| Crystal | Symmetry | System | Functional | Remark | Result |
|---|---|---|---|---|---|
| HfTiNbN3 | P3m1 | - | r2SCAN | - | DOS near EF (about ±0.2 eV) 0.372 states/eV per atom |
| TlAgO2 | R-3m | - | r2SCAN | - | DOS near EF (about ±0.2 eV) 0.225 states/eV per atom; Fermi velocity averaged over the Fermi surface 2.112 10⁵ m/s |
| Fe2CoPt3 | P2/m | - | optB88-vdW+SOC | - | DOS near EF (about ±0.2 eV) 0.940 states/eV per atom; highest spin magnetic moment among all atomic sites 2.890 μB; largest absolute orbital contribution to an atom's magnetic moment 0.077 μB |
| Al4Ru5Nb | P4/mmm | under 1.5 GPa | PBEsol | - | DOS near EF (about ±0.2 eV) 0.617 states/eV per atom |
| ZnFe3 | Immm | - | WC | - | DOS near EF (about ±0.2 eV) 0.772 states/eV per atom; Fermi velocity averaged over the Fermi surface 2.676 10⁵ m/s; spin polarization near the Fermi level 2.31 %; highest spin magnetic moment among all atomic sites 2.241 μB |
| In4NPBi2 | P3m1 | under 8 GPa | PBEsol | doubtful | DOS near EF (about ±0.2 eV) 0.370 states/eV per atom |
| AlGa2N2Sb | Imm2 | - | LAK | - | DOS near EF (about ±0.2 eV) 0.173 states/eV per atom |
| Fe3GeO4 | I-42m | - | r2SCAN | not the ground state | DOS near EF (about ±0.2 eV) 0.358 states/eV per atom; spin polarization near the Fermi level -100 %; highest spin magnetic moment among all atomic sites 3.609 μB |